Simulation summary

[HISS + transition-state theory with a kT/h prefactor] ordinary C–C bond in the vicinity of the interface of SiO2 with the polar surfaces of 4H-SiC (model 4), 1.1 Å into the 4H-SiC from interface 1, the Si face, (0001), of 4H-SiC against SiO2, total charge 0, reaction: C-C + H2 → C-H + H-C (remark: one path at one site in one model; not checked against measurements): log10(k_forward [s⁻¹]), ZPE included, at 125 °C = -34.5, log10(k_forward [s⁻¹]), ZPE included, at 400 °C = -14.9, log10 of the ZPE-corrected reverse rate constant in s⁻¹ at 125 °C = -33.0, log10 of the ZPE-corrected reverse rate constant in s⁻¹ at 400 °C = -14.0